Calculated properties

1. subsurface interstitial B under the Ru(10-11) surface, 1.5 B atoms/nm², most stable site up to 2.15 Å deep: rev-vdW-DF2 (remark: a host atom moved far off its site) largest displacement of a host atom 1.27 Å, strain energy of the host lattice 1.94 eV
2. N at a subsurface interstitial site of FM Ni(111), least strongly bound atom of the N adlayer (4.2 nm⁻², 2 per cell), lowest-energy site at a depth of up to 2.15 Å, other adatoms remaining on the surface: rev-vdW-DF2 largest displacement of a host atom (in the cell, from all its N atoms together) 0.27 Å, strain energy of the host lattice (in the cell, from all its N atoms together) 0.62 eV
3. adatom of nitrogen on the (110)-oriented copper surface, 1.8 N atoms per nm², energetically preferred site: rev-vdW-DF2 largest displacement of a host atom 0.33 Å, strain energy of the host lattice 0.46 eV
4. H at a subsurface interstitial site of W(100), 1.2 × 10¹⁴ H atoms/cm², most stable position in the 2.15–4.3 Å depth range: rev-vdW-DF2 largest displacement of a host atom 0.09 Å, strain energy of the host lattice 0.21 eV
5. activated complex for fluorine diffusion into the (110) face of IrAl terminated by aluminum and iridium, 5.9 F/nm² (3/cell), weakest-bound adatom, surface ↔ subsurface (≤ 2.15 Å deep), most stable site of each, rest on the surface: rev-vdW-DF2 (remark: a whole plane shifted sideways, so it may depend on the slab's size; the saddle leads to a state with another adatom moved) largest displacement of a host atom (in the cell, from all its F atoms together) 0.63 Å, strain energy of the host lattice (in the cell, from all its F atoms together) 2.57 eV
6. activated complex for phosphorus diffusion into the (110) face of CoSi2 terminated by cobalt and silicon, 1.2 × 10¹⁴ P atoms/cm², between the preferred subsurface site in the top 2.15 Å and the preferred site 2.15–4.3 Å deep: rev-vdW-DF2 (remark: the saddle leads to a state with a displaced host atom) largest displacement of a host atom 0.45 Å, strain energy of the host lattice 1.49 eV
7. transition state for diffusion of O into the Al-terminated γ-TiAl(110) surface, indices of the four-atom cell, the most weakly bound atom of an adsorbed layer of 10.2 O atoms/nm² (7 per cell), with the others left on the surface, between its most stable site on the surface and that up to 2.15 Å deep: rev-vdW-DF2 (remark: the saddle leads to a state with another adatom moved) largest displacement of a host atom (in the cell, from all its O atoms together) 0.96 Å, strain energy of the host lattice (in the cell, from all its O atoms together) 2.67 eV
8. transition state for diffusion of O into the Ni-terminated δ-Ni2Si(100) surface, axes b < a < c, 1.9 O atoms/nm², between its most stable site up to 2.15 Å deep and that 2.15 to 4.3 Å deep: rev-vdW-DF2 largest displacement of a host atom 0.69 Å, strain energy of the host lattice 2.06 eV